1. AgBr8Mn2Rb [P-3]: r²SCAN+U+rVV10 4p-projected electron count per Br site in the occupied bands 5.5, band center ε_4p − E_F of occupied Br states -1.92 eV
2. Co6IrNi5 [Cmmm]: DFT (r2SCAN) 3d-projected electron count per Co site in the occupied bands 7.7, band center ε_3d − E_F of occupied Co states -2.98 eV, 3d-projected electron count per Ni site in the occupied bands 8.8, band center ε_3d − E_F of occupied Ni states -2.34 eV, 5d-projected electron count per Ir site in the occupied bands 8.1, band center ε_5d − E_F of occupied Ir states -3.61 eV
3. C6H6CrN4S2 [P212121]: r²SCAN+rVV10 electric field gradient V_zz at Cr 0.54 ×10²¹ V/m², EFG asymmetry parameter η at the Cr site 0.69, absolute value of the nuclear quadrupole coupling constant of chromium 1.96 MHz, max. NQR freq. (Cr) 1.05 MHz
4. Ba2F2MnSe2 [P-4m2]: hybrid DFT (HSE06) theoretical band gap 3.21 eV
5. Cu6InSr12 [Im-3]: DFT (r2SCAN) N_4d(E_F) of Sr in states/(eV·Sr atom) 0.75, N_3d(E_F) of Cu in states/(eV·Cu atom) 0.045, N_5s(E_F) of In in states/(eV·In atom) 0.006, N_5p(E_F) of In in states/(eV·In atom) 1.44
6. AgCu2Sc2 [P4/mbm]: DFT (r2SCAN) resistivity × MFP, worst axis 16.4 ×10⁻¹⁶ Ω m²
7. RuSi2Ta2 [P4/mbm]: DFT (r2SCAN) Bader partial charge averaged over Ta sites 1.10 e, Bader partial charge averaged over Ru sites -1.36 e, Bader partial charge averaged over Si sites -0.42 e
8. divanadium pentoxide [C2/m]: DFT (r2SCAN) second-order elastic constant C11 201 GPa, second-order elastic constant C12 116 GPa, second-order elastic constant C13 43.2 GPa, second-order elastic constant C22 246 GPa, second-order elastic constant C23 28.9 GPa, second-order elastic constant C33 34.1 GPa
9. Ba2BiV2O7(PO4) [P21/c]: DFT (r2SCAN) E(VB) − E(VB−1) 0.00 eV
10. CoIr5V2 [Pbam]: DFT (r2SCAN) theoretical band gap 0.00 eV
11. SeSnTeTl2 [P21/m]: r²SCAN+rVV10 average QTAIM atomic volume of Tl 30.9 Å^3, average QTAIM atomic volume of Sn 26.4 Å^3, average QTAIM atomic volume of Te 42.5 Å^3, average QTAIM atomic volume of Se 32.8 Å^3
12. LaRuSi3 [I4mm]: DFT (r2SCAN) 5d-projected electron count per La site in the occupied bands 2.3, band center ε_5d − E_F of occupied La states -2.99 eV, 4f-projected electron count per La site in the occupied bands 0.2, band center ε_4f − E_F of occupied La states -1.85 eV, 4d-projected electron count per Ru site in the occupied bands 7.6, band center ε_4d − E_F of occupied Ru states -2.63 eV
13. C12H9Cl3INO [P-1]: r²SCAN+rVV10 m_h* (5° from a) 6.3 mₑ, m*_h (16° off [011]) 32 mₑ
14. In2K4S5 [P-1]: r²SCAN+rVV10 V/N 28.7 Å3/atom
15. AgBiC2O6 [C2/c]: DFT (r2SCAN) average QTAIM atomic volume of Ag 21.6 Å^3, average QTAIM atomic volume of Bi 17.1 Å^3, average QTAIM atomic volume of C 3.1 Å^3, average QTAIM atomic volume of O 14.4 Å^3
16. C2GeTi3 [P63/mmc]: DFT (r2SCAN) ε_2^inter(0.5 eV) 33, ε_2^inter(0.75 eV) 22, ε_2^inter(1 eV) 27, ε_2^inter(1.25 eV) 29, ε_2^inter(1.5 eV) 26, ε_2^inter(2 eV) 19